Computed values

Task: estimate the r²SCAN+U result for Fe2O6Sr3 (space group R-3c).
Answer: mean Bader basin volume (Sr) 16.0 Å³, mean Bader basin volume (Fe) 8.2 Å³ and mean Bader basin volume (O) 13.8 Å³

Task: estimate the r²SCAN+U+rVV10 result for Br4CoHg (space group P-42c).
Answer: mean Bader basin volume (Hg) 25.9 Å³, mean Bader basin volume (Co) 14.0 Å³ and mean Bader basin volume (Br) 36.5 Å³

Task: estimate the r2SCAN result for Co12La2Si7 (space group P-6).
Answer: mean Bader basin volume (La) 18.5 Å³, mean Bader basin volume (Co) 12.4 Å³ and mean Bader basin volume (Si) 12.5 Å³

Task: estimate the r2SCAN result for AgRhSe4 (space group P2/m).
Answer: mean Bader basin volume (Ag) 19.3 Å³, mean Bader basin volume (Rh) 15.6 Å³ and mean Bader basin volume (Se) 24.1 Å³

Task: estimate the r²SCAN+rVV10 result for NbTe2 (space group P6_3/mmc).
Answer: mean Bader basin volume (Nb) 15.7 Å³ and mean Bader basin volume (Te) 33.0 Å³

Q: What does r2SCAN give for Ge5Pt3Sm2 (space group Ibam)?
A: The mean Bader basin volume (Sm) is 18.6 Å³, the mean Bader basin volume (Pt) is 22.7 Å³ and the mean Bader basin volume (Ge) is 16.7 Å³.

Task: estimate the r²SCAN+U result for ClF4LiNp (space group C2/m).
Answer: mean Bader basin volume (Li) 3.1 Å³, mean Bader basin volume (Np) 16.1 Å³, mean Bader basin volume (Cl) 31.4 Å³ and mean Bader basin volume (F) 16.1 Å³

Q: What does r2SCAN give for Ag2Ga5 (space group C2/m)?
A: The mean Bader basin volume (Ag) is 19.1 Å³ and the mean Bader basin volume (Ga) is 17.2 Å³.

Q: What does r2SCAN give for As4Cu3MnSr2 (space group P-4m2)?
A: The mean Bader basin volume (Sr) is 18.1 Å³, the mean Bader basin volume (Mn) is 14.1 Å³, the mean Bader basin volume (Cu) is 14.7 Å³ and the mean Bader basin volume (As) is 24.3 Å³.

Task: estimate the r2SCAN result for Ba2NNi2Sb2 (space group C2/m).
Answer: mean Bader basin volume (Ba) 27.5 Å³, mean Bader basin volume (Ni) 15.9 Å³, mean Bader basin volume (Sb) 34.0 Å³ and mean Bader basin volume (N) 14.1 Å³

Task: estimate the r²SCAN+rVV10 result for I10IrTb6 (space group P-1).
Answer: mean Bader basin volume (Tb) 18.6 Å³, mean Bader basin volume (Ir) 37.6 Å³ and mean Bader basin volume (I) 47.4 Å³

Q: What does r2SCAN give for KVTeO6 (space group P-31c)?
A: The mean Bader basin volume (K) is 20.7 Å³, the mean Bader basin volume (V) is 6.3 Å³, the mean Bader basin volume (Te) is 8.8 Å³ and the mean Bader basin volume (O) is 15.8 Å³.

Task: estimate the r2SCAN result for Mg2N8Si5 (space group Cc).
Answer: mean Bader basin volume (Mg) 5.8 Å³, mean Bader basin volume (Si) 3.2 Å³ and mean Bader basin volume (N) 17.6 Å³

Task: estimate the r2SCAN result for CePd2Sn4 (space group Cmcm).
Answer: mean Bader basin volume (Ce) 23.1 Å³, mean Bader basin volume (Pd) 20.2 Å³ and mean Bader basin volume (Sn) 24.4 Å³

Q: What does r2SCAN give for Mn6Ti5V (space group Immm)?
A: The mean Bader basin volume (Ti) is 10.5 Å³, the mean Bader basin volume (V) is 11.8 Å³ and the mean Bader basin volume (Mn) is 16.7 Å³.

Task: estimate the r2SCAN result for Pt9RhTi2 (space group P4/mmm).
Answer: mean Bader basin volume (Ti) 8.7 Å³, mean Bader basin volume (Rh) 13.9 Å³ and mean Bader basin volume (Pt) 16.6 Å³

Q: What does r2SCAN give for KHgPd2F8 (space group P-1)?
A: The mean Bader basin volume (K) is 18.3 Å³, the mean Bader basin volume (Hg) is 17.9 Å³, the mean Bader basin volume (Pd) is 16.0 Å³ and the mean Bader basin volume (F) is 14.0 Å³.

Q: What does r2SCAN give for LaPdPt2Si2 (space group P-3m1)?
A: The mean Bader basin volume (La) is 21.1 Å³, the mean Bader basin volume (Pd) is 15.2 Å³, the mean Bader basin volume (Pt) is 23.6 Å³ and the mean Bader basin volume (Si) is 12.5 Å³.

Task: estimate the r2SCAN result for AlFe2La (space group Pmma).
Answer: mean Bader basin volume (La) 23.5 Å³, mean Bader basin volume (Fe) 16.2 Å³ and mean Bader basin volume (Al) 20.8 Å³

Q: What does r2SCAN give for As4CoIr3La2 (space group P-4m2)?
A: The mean Bader basin volume (La) is 20.4 Å³, the mean Bader basin volume (Co) is 13.8 Å³, the mean Bader basin volume (Ir) is 20.8 Å³ and the mean Bader basin volume (As) is 17.1 Å³.

Task: estimate the r2SCAN result for Ga2S4Zn (space group I-42m).
Answer: mean Bader basin volume (Zn) 13.1 Å³, mean Bader basin volume (Ga) 12.5 Å³ and mean Bader basin volume (S) 26.9 Å³

Task: estimate the r²SCAN+rVV10 result for C6H6BIO2 (space group P-1).
Answer: mean Bader basin volume (C) 12.0 Å³, mean Bader basin volume (H) 5.2 Å³, mean Bader basin volume (B) 2.1 Å³, mean Bader basin volume (O) 17.1 Å³ and mean Bader basin volume (I) 45.8 Å³

Task: estimate the r²SCAN+rVV10 result for C10H10O7 (space group P-1).
Answer: mean Bader basin volume (C) 8.5 Å³, mean Bader basin volume (H) 4.5 Å³ and mean Bader basin volume (O) 16.4 Å³

Task: estimate the r2SCAN result for CoLa7Pt4 (space group Cm).
Answer: mean Bader basin volume (La) 25.6 Å³, mean Bader basin volume (Co) 26.2 Å³ and mean Bader basin volume (Pt) 35.1 Å³